{"compound": "Ba2Bi3", "space_group": "P4/mbm", "method": "r2SCAN+rVV10", "plasma frequency [eV]": 3.14, "rms band velocity at the Fermi level [×10⁵ m/s]": 5.05, "ρ·λ [×10⁻¹⁶ Ω m²]": 26.6, "lowest plasma frequency ω_p [eV]": 2.60, "largest principal plasma frequency [eV]": 3.38, "product of resistivity and electron mean free path along the most favourable axis [×10⁻¹⁶ Ω m²]": 23.8}
{"compound": "Y2NbPd9", "space_group": "P4/mmm", "method": "DFT (r2SCAN)", "plasma frequency [eV]": 3.21, "rms band velocity at the Fermi level [×10⁵ m/s]": 6.89, "ρ·λ [×10⁻¹⁶ Ω m²]": 33.7, "lowest plasma frequency ω_p [eV]": 3.15, "largest principal plasma frequency [eV]": 3.24, "product of resistivity and electron mean free path along the most favourable axis [×10⁻¹⁶ Ω m²]": 31.9}
{"compound": "Ca2Pt3Sn5", "space_group": "Cmc21", "method": "DFT (r2SCAN)", "plasma frequency [eV]": 3.30, "rms band velocity at the Fermi level [×10⁵ m/s]": 5.99, "ρ·λ [×10⁻¹⁶ Ω m²]": 28.3, "lowest plasma frequency ω_p [eV]": 1.85, "largest principal plasma frequency [eV]": 4.74, "product of resistivity and electron mean free path along the most favourable axis [×10⁻¹⁶ Ω m²]": 14.3}
{"compound": "orthorhombic Al4Sc3", "space_group": "Immm, no. 71", "method": "DFT (r2SCAN)", "plasma frequency [eV]": 3.68, "rms band velocity at the Fermi level [×10⁵ m/s]": 4.43, "ρ·λ [×10⁻¹⁶ Ω m²]": 17.6, "lowest plasma frequency ω_p [eV]": 2.58, "largest principal plasma frequency [eV]": 5.00, "product of resistivity and electron mean free path along the most favourable axis [×10⁻¹⁶ Ω m²]": 10.2}
{"compound": "orthorhombic Ga9Ir2La3", "space_group": "Immm, no. 71", "method": "DFT (r2SCAN)", "plasma frequency [eV]": 2.63, "rms band velocity at the Fermi level [×10⁵ m/s]": 3.48, "ρ·λ [×10⁻¹⁶ Ω m²]": 28.0, "lowest plasma frequency ω_p [eV]": 2.12, "largest principal plasma frequency [eV]": 3.16, "product of resistivity and electron mean free path along the most favourable axis [×10⁻¹⁶ Ω m²]": 22.0}
{"compound": "orthorhombic Pd2AcF8", "space_group": "Immm, no. 71", "method": "DFT (r2SCAN)", "plasma frequency [eV]": 2.49, "rms band velocity at the Fermi level [×10⁵ m/s]": 4.49, "ρ·λ [×10⁻¹⁶ Ω m²]": 38.2, "lowest plasma frequency ω_p [eV]": 0.33, "largest principal plasma frequency [eV]": 4.28, "product of resistivity and electron mean free path along the most favourable axis [×10⁻¹⁶ Ω m²]": 13.0}
{"compound": "tetragonal FeCeSi", "space_group": "P4/nmm, no. 129", "method": "DFT (r2SCAN)", "plasma frequency [eV]": 2.00, "rms band velocity at the Fermi level [×10⁵ m/s]": 1.76, "ρ·λ [×10⁻¹⁶ Ω m²]": 24.3, "lowest plasma frequency ω_p [eV]": 1.33, "largest principal plasma frequency [eV]": 2.26, "product of resistivity and electron mean free path along the most favourable axis [×10⁻¹⁶ Ω m²]": 18.1}
{"compound": "rhombohedral TaPu3Li3S8", "space_group": "R-3m, no. 166", "method": "DFT (r2SCAN)", "plasma frequency [eV]": 1.15, "rms band velocity at the Fermi level [×10⁵ m/s]": 1.52, "ρ·λ [×10⁻¹⁶ Ω m²]": 72.2, "lowest plasma frequency ω_p [eV]": 0.49, "largest principal plasma frequency [eV]": 1.37, "product of resistivity and electron mean free path along the most favourable axis [×10⁻¹⁶ Ω m²]": 51.4}